compound & case & method & remark & result \\
\hline
cubic C(110) on top of SrZn$_{2}$P$_{2}$(0001) & - & r2SCAN+rVV10 with HSE06 band edges & - & valence band step from the substrate to the film -0.70 eV; conduction band step from the substrate to the film 3.16 eV \\
MgAu deposited on β-Ga$_{2}$O$_{3}$(001) & - & r2SCAN with HSE06 band edges & this method failed its lab check & n-type Schottky barrier height 0.01 eV; p-type Schottky barrier height 4.17 eV \\
TiN(001)/Al-terminated V$_{2}$AlC(0001) interface & - & r2SCAN+rVV10 & - & ideal work of separation (W$_{sep}$) 1.51 J m⁻²; work of adhesion (capped at twice the metal surface energy) 1.51 J m⁻²; θ$_{c}$ 99 degrees; vertical distance across the interface 2.38 angstrom \\
HfS$_{2}$(0001) on top of BaPdS$_{2}$(110) & - & r2SCAN+rVV10 with HSE06 band edges & - & valence band step from the substrate to the film -1.19 eV; conduction band step from the substrate to the film -0.54 eV \\
Ca on AlAs(001) & - & r2SCAN with HSE06 band edges & this method failed a lab check: a barrier's change between two contacts on one III–V crystal; this method failed a lab check: a barrier's change between two nitrides or other such compounds on Si or Ge & n-type Schottky barrier height 0.03 eV; p-type Schottky barrier height 1.96 eV \\
VFeSb(110)/SiO$_{2}$(100) [I-42d] & - & r2SCAN+rVV10 & - & separation work 1.20 J m⁻²; closest atomic contact across the interface 1.79 angstrom; dipole-induced potential shift at the interface -0.77 eV \\
amorphous Al0.7La0.3O1.5 on 4H-SiC & - & dielectric-dependent PBE0 & a learned potential made the glass & calculated insulator band gap 6.485 eV \\
crystalline W$_{3}$HfN$_{4}$/HfO$_{2}$, with 2 O/nm² at the interface & - & r2SCAN & a learned potential made the glass; this method failed its lab check & EWF 4.027 eV \\
TaB$_{2}$(10-12)/Ba$_{2}$PdF$_{6}$(100) & - & r2SCAN+rVV10 & - & closest atomic contact across the interface 1.96 angstrom; dipole-induced potential shift at the interface -0.14 eV \\
CaSn$_{0.75}$Zr$_{0.25}$O$_{3}$/KTaO$_{3}$ interface on KTaO$_{3}$(001) & - & a dielectric-dependent hybrid+SOC & this method failed a lab check: barrier for electrons & conduction band step from the first layer to the second layer -1.344 eV \\
1L-PtSe$_{2}$/Ti$_{3}$C$_{2}$Cl$_{2}$ interface & - & r2SCAN+rVV10 & - & unrelaxed work of separation W$_{sep}$ 0.244 J m⁻²; out-of-plane spacing between the 2D layer and the electrode 3.417 angstrom; work function Φ of the contact 4.523 eV; change in vacuum level upon adsorption of the 2D material 0.153 eV \\
R-3 Ba2BiSbO6(10-11) on Imma MgB7(001) & - & r2SCAN+rVV10 & - & separation work 2.31 J m⁻²; closest atomic contact across the interface 1.41 angstrom; dipole-induced potential shift at the interface -2.68 eV \\
NiGe(101)/Pt$_{2}$Si$_{3}$(0001) & - & r2SCAN+rVV10 & - & separation work 2.75 J m⁻²; closest atomic contact across the interface 2.23 angstrom; work function difference (film minus the substrate) 0.37 eV \\
CoSi(001) contact to Si(001) with boron substituted for silicon at the interface & at a coverage of 0.67 × 10¹⁴ atoms cm⁻² & r2SCAN & an idealized interface; this method failed its lab check & electron Schottky barrier height shift, doped minus undoped 0.07 eV \\
Mg(0001)/ZrW$_{2}$(111) & - & r2SCAN+rVV10 & - & separation work 3.68 J m⁻²; closest atomic contact across the interface 2.92 angstrom; work function difference (film minus the substrate) -1.22 eV \\
Nb$_{3}$Te deposited on 6H-SiC(000-1) & - & r2SCAN with HSE06 band edges & this method failed its lab check & n-type Schottky barrier height 1.42 eV; p-type Schottky barrier height 1.49 eV \\